MgZn$_2$O$_3$ [P6$_3$mc] (+1% biaxial strain in the (10-10) plane) was studied in rigid-ion Morse (force field), where its strain energy per atom equals 1.030 meV/atom and its mean in-plane stress σ$_∥$ (positive = tensile) equals 1.429 GPa.
Within GGA-PBEsol, ordered CuIn$_{0.5}$Ga$_{0.5}$O$_2$ [P$\bar{3}$m1] (+0.5% uniaxial strain along [0001]) is found to have a strain energy per atom of 0.319 meV/atom and a tension-positive uniaxial stress of 1.631 GPa.
Within PET-OMat-S+D3(BJ) (machine-learned potential), wurtzite BP [P6$_3$mc] (-2% biaxial strain in the (0001) plane) is found to have a strain energy per atom of 13.66 meV/atom and a mean in-plane stress σ$_∥$ (positive = tensile) of -9.906 GPa.
Within GGA-PBE, CuIn$_2$Se$_3$Br [P1] (+1% uniaxial strain along [100]) is found to have a strain energy per atom of 0.084 meV/atom and a tension-positive uniaxial stress of 0.159 GPa.
Within GGA-PBEsol, In$_3$AuSn [Cm] (+2.4% biaxial strain in the (001) plane, other dimensions held) (remark: doubtful) is found to have a strain energy per atom of 11.13 meV/atom.
TiNi4As2 [P42/mnm] (-1.5% uniaxial strain along [110]) was studied in MACE-MPA-0 (machine-learned potential), where its strain energy per atom equals 1.465 meV/atom and its tension-positive uniaxial stress equals -2.444 GPa.
Ag2CuSn [Pmm2] (+1% biaxial strain in the (010) plane) was studied in PET-OMAD-S (machine-learned potential), where its strain energy per atom equals 1.393 meV/atom and its mean in-plane stress σ$_∥$ (positive = tensile) equals 1.141 GPa.
Within GGA-PBEsol, SnPbSeTe [P2$_1$/m] (+1.2% biaxial strain in the (100) plane) (remark: doubtful) is found to have a strain energy per atom of 2.289 meV/atom.
Within MACE-MPA-0 (machine-learned potential), Cs$_6$AuCuO$_2$ [P$\bar{6}$m2] (-1% biaxial strain in the (0001) plane) is found to have a strain energy per atom of 0.682 meV/atom and a mean in-plane stress σ$_∥$ (positive = tensile) of -0.285 GPa.
ordered AlP$_{0.5}$As$_{0.5}$ [R3m] (-1.2% biaxial strain in the (0001) plane) was studied in GFN1-xTB (tight binding), where its strain energy per atom equals 2.927 meV/atom and its mean in-plane stress σ$_∥$ (positive = tensile) equals -1.856 GPa.
Within Stillinger-Weber (force field), ordered Cd$_{0.5}$Zn$_{0.5}$S$_{0.5}$Se$_{0.5}$ [P3m1] (-3% biaxial strain in the (0001) plane, other dimensions held) is found to have a strain energy per atom of 22.99 meV/atom and a mean in-plane stress σ$_∥$ (positive = tensile) of -5.473 GPa.
Within PET-MAD-S 1.6 (machine-learned potential), BaAlSiH [P3m1] (-0.8% biaxial strain in the (0001) plane) is found to have a strain energy per atom of 1.083 meV/atom and a mean in-plane stress σ$_∥$ (positive = tensile) of -1.034 GPa.
tetragonal Sr$_2$MgWO$_6$ (+2% biaxial strain in the (001) plane, other dimensions held) was studied in r²SCAN, where its strain energy per atom equals 9.459 meV/atom and its mean in-plane stress σ$_∥$ (positive = tensile) equals 5.806 GPa.
α-Si3N4 [P31c] (+2.4% biaxial strain in the (0001) plane) was studied in GGA-PBE (remark: doubtful), where its strain energy per atom equals 17.48 meV/atom.
corundum-type Ga$_2$O$_3$ (-1% biaxial strain in the (11-20) plane) was studied in GGA-PBE, where its strain energy per atom equals 2.390 meV/atom and its mean in-plane stress σ$_∥$ (positive = tensile) equals -3.561 GPa.
Al$_3$AsSb$_2$ [P$\bar{4}$m2] (+2.25% uniaxial strain along [001], other dimensions held) was studied in PET-OMat-S (machine-learned potential), where its strain energy per atom equals 3.565 meV/atom and its tension-positive uniaxial stress equals 1.806 GPa.